First-principles data

| compound | symmetry | system | method | remark | result |
|---|---|---|---|---|---|
| Ta3Ru5B2 | P4/mbm | -1.2% uniaxial strain parallel to [110] | PET-MAD-S 1.6 (machine-learned potential) | - | strain energy per atom 2.317 meV atom⁻¹; σ_uniaxial (tensile > 0) -4.606 GPa |
| La2YAlO6 | Pm | - | PBE | - | m_e* 0.55 m0 |
| Pd5CdAs | P4/mmm | - | r2SCAN | - | average DOS within approximately ±0.2 eV of the Fermi level 0.319 states/eV per atom |
| HfZrS4 | P-3m1 | - | MACE-MPA-0+D3(BJ) (machine-learned potential) | - | volume per atom 22 Å3/atom |
| Ag2AuNbO4 | P-6m2 | - | MACE-MPA-0 (machine-learned potential) | - | formation energy from the elements -0.9 eV/atom |
| Li4Cr3ZnO8 | R-3m | - | PBE+U | - | largest atomic spin magnetic moment 2.840 μB |
| Ti3Al5 | Pmmm | - | PBEsol | - | longest Al bond length in the first coordination shell 2.925 angstrom |
| ScZn2Ge | P4/mmm | - | SevenNet-0 (machine-learned potential) | - | bulk modulus K 91 GPa |
| CuPt-ordered InGaAs2 | - | ε_biax = -2% in the (0001) plane | PBEsol | - | strain energy per atom 8.666 meV atom⁻¹; average in-plane normal stress (+ tensile, − compressive) -2.745 GPa |
| YLuO3 | P3m1 | fixed LaLuO3 cell | PBEsol | without LO-TO splitting | highest optical phonon frequency at Γ 477 1/cm |
| SnO | - | sheet | RPBE | - | calculated E_gap 2.9 eV |
| IrNi2Cu | Pmmm | - | optB88-vdW | - | magnetization M 0.1 μ_B/atom |